First-principles data

crystal & case & method & remark & result \\
\hline
[Pb(C$_{2}$H$_{6}$O$_{7}$P$_{2}$)(H$_{2}$O)$_{3}$] = [Pb(C$_{2}$H$_{5}$O$_{7}$P$_{2}$)(H$_{2}$O)$_{3}$]⁻ + H⁺ in aqueous solution & ligand, in any protonation state: 1-hydroxyethane-1,1-diphosphonate & ωB97M-V/C-PCM//B3LYP-D4 with no outer waters and a literature proton hydration energy & the same calculation in ωB97M-V/SMD missed its lab check & pKa at 25 °C 8.0 \\
aqueous acid–base equilibrium [Sn(C$_{3}$H$_{2}$O$_{4}$)(H$_{2}$O)$_{2}$] ⇌ [Sn(C$_{3}$H$_{2}$O$_{4}$)(OH)]⁻ + H⁺ + H$_{2}$O & ligand, in any protonation state: malonate & ωB97M-V/SMD//B3LYP-D4 with 12 explicit outer waters plus a DLPNO-CCSD(T) correction found without them & the same calculation in ωB97M-V/SMD missed its lab check; the method's mean absolute error on like measurements is 1.9 log units & pKa at 25 °C 5.7 \\
acid dissociation [Pd(C$_{3}$H$_{3}$O$_{4}$)(H$_{2}$O)$_{3}$]⁺(aq) ⇌ [Pd(C$_{3}$H$_{2}$O$_{4}$)(H$_{2}$O)$_{2}$](aq) + H$_{2}$O + H⁺(aq) & ligand, in any protonation state: malonate & PBE0-D3(BJ)/SMD//B3LYP-D4 with no outer waters and a literature proton hydration energy & the same calculation in ωB97M-V/SMD missed its lab check; the method's mean absolute error on like measurements is 4.1 log units & pKa at 25 °C -2.3 \\
[Mn(C$_{4}$H$_{4}$O$_{6}$)(H$_{2}$O)$_{3}$] = [Mn(C$_{4}$H$_{3}$O$_{6}$)(H$_{2}$O)$_{3}$]⁻ + H⁺ in aqueous solution & ligand, in any protonation state: L-tartrate & ωB97M-V/SMD//B3LYP-D4 with no outer waters and a literature proton hydration energy & this method missed its lab check; the method's mean absolute error on like measurements is 4.1 log units & pKa at 25 °C 11.0; standard Gibbs energy of reaction at 25 °C 63.0 kJ/mol \\
the aqueous equilibrium [Fe(C2H7O7P2)(H2O)5]⁺ ⇌ [Fe(C2H6O7P2)(H2O)4] + H2O + H⁺ & ligand, in any protonation state: 1-hydroxyethane-1,1-diphosphonate & PBE0-D3(BJ)/SMD//B3LYP-D4 with 12 explicit outer waters & the same calculation in ωB97M-V/SMD missed its lab check; the method's mean absolute error on like measurements is 2.2 log units & pKa at 25 °C 0.3 \\
[NbO(C$_{2}$H$_{3}$O$_{2}$)(OH)$_{2}$(H$_{2}$O)$_{2}$] = [NbO(C$_{2}$H$_{3}$O$_{2}$)(OH)$_{3}$(H$_{2}$O)]⁻ + H⁺ in aqueous solution & ligand, in any protonation state: acetate & ωB97M-V/SMD//B3LYP-D4 with 12 explicit outer waters plus a DLPNO-CCSD(T) correction found without them & the same calculation in ωB97M-V/SMD missed its lab check; the method's mean absolute error on like measurements is 1.9 log units & pKa at 25 °C 5.4 \\
acid–base equilibrium [Au(NO$_{3}$)(H$_{2}$O)$_{3}$]²⁺ ⇌ H⁺ + [Au(NO$_{3}$)(OH)(H$_{2}$O)$_{2}$]⁺ in aqueous medium & ligand, in any protonation state: nitrate & r2SCAN-D4/SMD//B3LYP-D4 with no outer waters and a literature proton hydration energy & the same calculation in ωB97M-V/SMD missed its lab check; the method's mean absolute error on like measurements is 4.0 log units & pKa at 25 °C -14.7 \\
aqueous deprotonation reaction [Sc(C$_{2}$O$_{4}$)(H$_{2}$O)$_{5}$]⁺ → [Sc(C$_{2}$O$_{4}$)(OH)(H$_{2}$O)$_{4}$] + H⁺ & ligand, in any protonation state: oxalate & PBE0-D3(BJ)/SMD//B3LYP-D4 with 12 explicit outer waters & the same calculation in ωB97M-V/SMD missed its lab check; the method's mean absolute error on like measurements is 2.2 log units & pKa at 25 °C 7.1 \\
the aqueous equilibrium [Ca(HSO4)(H2O)7]⁺ ⇌ [Ca(SO4)(H2O)7] + H⁺ & ligand, in any protonation state: sulfate & LC-ωPBE-D3(BJ)/SMD//B3LYP-D4 with no outer waters and a literature proton hydration energy & the same calculation in ωB97M-V/SMD missed its lab check; the method's mean absolute error on like measurements is 4.1 log units & pKa at 25 °C 3.0 \\
the aqueous equilibrium [Sr(C5H7O2)(H2O)6]⁺ ⇌ [Sr(C5H7O2)(OH)(H2O)5] + H⁺ & ligand, in any protonation state: acetylacetonate & r2SCAN-D4/SMD//B3LYP-D4 with 12 explicit outer waters & the same calculation in ωB97M-V/SMD missed its lab check; the method's mean absolute error on like measurements is 2.6 log units & pKa at 25 °C 11.9 \\
[Y(C$_{6}$H$_{5}$O$_{7}$)(H$_{2}$O)$_{5}$] = [Y(C$_{6}$H$_{4}$O$_{7}$)(H$_{2}$O)$_{5}$]⁻ + H⁺ in aqueous solution & ligand, in any protonation state: citrate & ωB97M-V/C-PCM//B3LYP-D4 with no outer waters and a literature proton hydration energy & the same calculation in ωB97M-V/SMD missed its lab check & pKa at 25 °C 12.6 \\
equilibrium between [In(C$_{4}$H$_{4}$O$_{6}$)(H$_{2}$O)$_{4}$]⁺ + H$_{2}$O and [In(C$_{4}$H$_{4}$O$_{6}$)(OH)(H$_{2}$O)$_{4}$] + H⁺ in water & ligand, in any protonation state: L-tartrate & PBE0-D3(BJ)/SMD//B3LYP-D4 with no outer waters and a literature proton hydration energy & the same calculation in ωB97M-V/SMD missed its lab check; the method's mean absolute error on like measurements is 4.1 log units & pKa at 25 °C 3.0 \\